Calculations on an O atom (bonded to 1 In, 1 Ga and 2 Zn at 1.95 to 2.37 Å) in a-InGaZnO$_4$ cooled at a rate of 270 × 10¹² K/s (quenched, defect-free, sample ID 4) with r2SCAN with semicore states (remark: such values missed their lab check; a learned potential made the glass) yield a quadrupole coupling C_Q of ¹⁷O of -2.67 MHz.